Simulation summary

Compound; Space group; Functional; Remark; Result
F₆LiPt; R3̄, rhombohedral; DFT-r2SCAN; -; calculated band gap 0.00 eV
O₉P₂Sr₂Ti; Cc, monoclinic; DFT-r2SCAN; -; "rms displacement at 298 K (Sr, a) 0.085 Å; rms displacement at 298 K (Sr, b) 0.085 Å; rms displacement at 298 K (Sr, c) 0.098 Å; rms displacement at 298 K (Ti, a) 0.071 Å; rms displacement at 298 K (Ti, b) 0.067 Å; rms displacement at 298 K (Ti, c) 0.073 Å"
GaInMgTe₄; I4̄, tetragonal; r²SCAN+rVV10 and r²SCAN; signs depend on the cell's orientation; "piezoelectric stress coefficient (e14) 0.10 C/m²; piezoelectric stress coefficient (e15) 0.04 C/m²; piezoelectric stress coefficient (e31) 0.00 C/m²; piezoelectric stress coefficient (e36) 0.12 C/m²"
C₂NTi₃; Immm, orthorhombic; DFT-r2SCAN; -; "resistivity rise at 300 K 0.52 % per K; resistivity at 77 K 0.57 μΩ cm; resistivity of 8nm wire along best of three axes at 300 K 19 μΩ cm; current weighted mean free path at 300 K 9.1 nm; Drude lifetime at 300 K 13 fs; electronic thermal conductivity by Wiedemann Franz at 300 K 55 W/(m K)"